DFT results

EAM (force field) gives trigonal CoCu2Al3 in P3m1 (remark: doubtful: it relaxed to a cell whose proportions differ from the given one's by over 8%) a volume per atom of 14.1 Å³ per atom.

GGA-PBEsol gives a neutral Pb vacancy (V_Pb) in monoclinic PbCd3S4 in Pm (32 atoms per supercell, pure elements as reference) an E_f of 1.79 eV.

PET-OMAD-S (machine-learned potential) gives a neutral Hg vacancy (site 4 of 5) in CdHg5STe5 in Cm (36-atom cell, from the pure elements) an E_f of 1.29 eV.

r²SCAN gives Co-site Fe (Fe_Co) in tetragonal CoNi3Al4 in P4/mmm (1 of 8 replaced) an electronic density of states near the Fermi level (within about 0.4 eV) of 0.387 states/eV per atom, a spin polarisation of the electronic states near the Fermi level of 0.01 %, a total spin moment ms of the cell of 9.637 μ_B and a largest local magnetic moment (spin contribution) of 1.211 μ_B.

DFT-LDA gives MgNi4Zn in F-43m an electronic density of states near the Fermi level (within about 0.4 eV) of 0.948 states/eV per atom.

SevenNet-l3i5 (machine-learned potential) gives a (101) slab of tetragonal K2SCl4Br2 in I4/m (17.0 Å thick film) a surface energy σ of 0.02 J m-2.

HSE gives Sn substituting for Ga in Sr2RhGa in R3m (1 in 7) an electronic density of states near the Fermi level (within about 0.4 eV) of 0.637 states/eV per atom.

DD-RSH-CAM predicts that Cu-site Zn (Zn_Cu) in hexagonal KCuTe in P63/mmc (1 of 8 replaced) (remark: doubtful) has a total spin moment ms of the cell of 0.500 μ_B and a largest local magnetic moment (spin contribution) of 0.048 μ_B.